Computed values

compound; space group; case; method; remark; result
beta-trisilicon tetranitride; -; vacancy-O pair (Vac(N)–O(N)), N sites: CN = 3 to Si, d_avg = 1.73 Å, and CN = 3 to Si, d_avg = 1.74 Å, M = 1 μB (q = +1), 0 μB (q = 0); r2SCAN; "one charge is never the lowest (negative U); such energies were too low in their lab check"; "vertical transition energy for radiative electron capture, initial charge state +1 2.73 eV; E_opt (vertical), electron photoionization to the conduction band from charge 0 4.74 eV; vertical luminescence energy for valence-band hole capture, initial defect charge 0 0.25 eV; vertical optical ionization energy, hole to the valence band, initial charge state +1 2.25 eV"
4H-SiC; P63mc; Mg on Si's site next to Si on C's site, on the quasi-cubic site of C and the quasi-cubic site of Si, net spin 2 μB at charge +2 and 1 μB at charge +1, in a metastable form at charge +1; r2SCAN; "one charge is never the lowest (negative U); it has rearranged away from the named sites; such energies were too low in their lab check"; "vertical transition energy for radiative electron capture, initial charge state +2 0.64 eV; E_opt (vertical), electron photoionization to the conduction band from charge +1 1.31 eV; vertical luminescence energy for valence-band hole capture, initial defect charge +1 1.30 eV; vertical optical ionization energy, hole to the valence band, initial charge state +2 1.97 eV"
wurtzite AlN; P63mc; Ga on Al's site next to a vacancy of N, net spin 0 μB at charge +3 and 1 μB at charge +2; DD-r²SCAN; such values missed their lab check; "vertical transition energy for radiative electron capture, initial charge state +3 4.15 eV; E_opt (vertical), electron photoionization to the conduction band from charge +2 6.49 eV; vertical luminescence energy for valence-band hole capture, initial defect charge +2 0.15 eV; vertical optical ionization energy, hole to the valence band, initial charge state +3 2.50 eV"
HfSiO4; I41/amd; N on O's site, net spin 0 μB at charge +1 and 1 μB at charge 0; r2SCAN; "one charge is never the lowest (negative U); the same atoms are lower as another defect; the spin is unsure; a lower electronic state was found; such energies were too low in their lab check"; "vertical transition energy for radiative electron capture, initial charge state +1 1.01 eV; vertical optical ionization energy, hole to the valence band, initial charge state +1 4.99 eV"